Computed values

compound & symmetry & theory & ΔEf [eV/atom] \\
\hline
LaGa2Ge & P4/mmm & r2SCAN & -0.47 \\
Ca₂Pt₄Ge₃As & P4̄m2, No. 115 & r2SCAN & -0.82 \\
Cu3Pd3Se8 & R-3m & r2SCAN & -0.26 \\
Ce₂CoZrS₅ & Cmc2₁, No. 36 & r2SCAN & -1.91 \\
CsAgThSe₃ & Cmcm, No. 63 & r2SCAN+rVV10 & -1.55 \\
C12H30N2O14 & P-1 & r2SCAN+rVV10 & -0.45 \\
La2ScGaO6 & P21/c & r2SCAN & -3.40 \\
NbRu₃ & I4/mmm, No. 139 & r2SCAN & -0.09 \\
Cs3Ag2PuCl9 & P-3m1 & r2SCAN+rVV10 & -1.90 \\
C₅H₈N₂S & Cmcm, No. 63 & r2SCAN+rVV10 & -0.09 \\
RbHgSbCl₆ & P312, No. 149 & r2SCAN+rVV10 & -1.25 \\
CeBr4 & P2/c & r2SCAN+rVV10 & -1.70 \\